At the harmonic transition-state theory on r2SCAN+rVV10//rev-vdW-DF2 level, the reaction Al(EtCp)(CH3)* → Al(CH3)* + (EtCp)* on Al/Ir-terminated IrAl(110) (remark: the same calculation in rev-vdW-DF2 missed its lab check on barriers) shows a log10 of the forward rate constant in s⁻¹ at 200 °C of 8.8, a log10 of the forward rate constant in s⁻¹ at 300 °C of 9.6, a log10 of the forward rate constant in s⁻¹ at 400 °C of 10.1 and a log10 of the site-normalized backward rate constant in s⁻¹ at unit coverages, 300 °C of 9.3. At the harmonic transition-state theory on rev-vdW-DF2 level, the reaction SiBr2I* → SiBrI* + Br* on Si-terminated Mo3Si(110) (remark: this method missed its lab check on barriers) shows a log10 of the forward rate constant in s⁻¹ at 200 °C of 10.1, a log10 of the forward rate constant in s⁻¹ at 300 °C of 10.6, a log10 of the forward rate constant in s⁻¹ at 400 °C of 10.9 and a log10 of the site-normalized backward rate constant in s⁻¹ at unit coverages, 300 °C of 11.1. At the harmonic transition-state theory on r2SCAN+rVV10//rev-vdW-DF2 level, the reaction Ni(tmeda)Cl2* + SiH3* → Ni(tmeda)Cl* + SiH3Cl* on Ni/Si-terminated NiSi(111) (tmeda: tetramethylethylenediamine) (remark: the same calculation in rev-vdW-DF2 missed its lab check on barriers; no saddle, as the path falls straight to the products; further bonds break past the saddle) shows a 200 °C forward rate constant per site at unit coverages, log10(k/s⁻¹) of 1.0, a 300 °C forward rate constant per site at unit coverages, log10(k/s⁻¹) of 2.8, a 400 °C forward rate constant per site at unit coverages, log10(k/s⁻¹) of 4.1 and a log10 of the site-normalized backward rate constant in s⁻¹ at unit coverages, 300 °C of -0.7. At the harmonic transition-state theory on rev-vdW-DF2 level, the reaction H2O* + Cl* → HCl* + OH* on Si/Ti-terminated C54-TiSi2(131) (axes a < b < c) (remark: this method missed its lab check on barriers; freeing the products takes more than this barrier; a reactant or product has no intact minimum) shows a 200 °C forward rate constant per site at unit coverages, log10(k/s⁻¹) of 0.1, a 300 °C forward rate constant per site at unit coverages, log10(k/s⁻¹) of 2.3 and a 400 °C forward rate constant per site at unit coverages, log10(k/s⁻¹) of 3.8. According to harmonic transition-state theory on rev-vdW-DF2, the dissociation step *H₂ → 2 *H on the (100) facet of CoSi terminated by both Co and Si (remark: this method missed its lab check on barriers) has a log10 of the forward rate constant in s⁻¹ at 200 °C of 9.5, a log10 of the forward rate constant in s⁻¹ at 300 °C of 10.2, a log10 of the forward rate constant in s⁻¹ at 400 °C of 10.7, a log10 of the site-normalized backward rate constant in s⁻¹ at unit coverages, 300 °C of 12.0 and a log10 of the reactive sticking coefficient at 300 °C of -0.1. According to harmonic transition-state theory on optB88-vdW//rev-vdW-DF2, the Langmuir–Hinshelwood step AlH₃Br* + WBr₄* → WHBr₄* + AlH₂Br* on W(110) (remark: the same calculation in rev-vdW-DF2 missed its lab check on barriers; the path may rise further; only an estimate, as no saddle converged; a reactant or product has no intact minimum) has a 200 °C forward rate constant per site at unit coverages, log10(k/s⁻¹) of 5.6, a 300 °C forward rate constant per site at unit coverages, log10(k/s⁻¹) of 6.8 and a 400 °C forward rate constant per site at unit coverages, log10(k/s⁻¹) of 7.6. At the harmonic transition-state theory on optB88-vdW//rev-vdW-DF2 level, the reaction Ni(CO)4* → Ni(CO)3* + CO* on Al/Ni-terminated NiAl(110) precovered with 2.1 C2H5 per nm² (slab cell with a surface area of 0.94 nm²) (remark: the same calculation in rev-vdW-DF2 missed its lab check on clean surfaces' barriers; an adsorbed state may be short-lived; no saddle was found on the path; may be too fast, as any rise to the separated fragments isn't counted) shows a log10 of the forward rate constant in s⁻¹ at 200 °C of 12.4, a log10 of the forward rate constant in s⁻¹ at 300 °C of 12.7 and a log10 of the forward rate constant in s⁻¹ at 400 °C of 12.9. According to harmonic transition-state theory on rev-vdW-DF2, *SiH₂N(CH₃)₂ → *SiHN(CH₃)₂ + *H over Mo(321) (remark: this method missed its lab check on barriers) has a log10 of the forward rate constant in s⁻¹ at 200 °C of 12.5, a log10 of the forward rate constant in s⁻¹ at 300 °C of 12.7, a log10 of the forward rate constant in s⁻¹ at 400 °C of 12.8 and a log10 of the site-normalized backward rate constant in s⁻¹ at unit coverages, 300 °C of 7.5.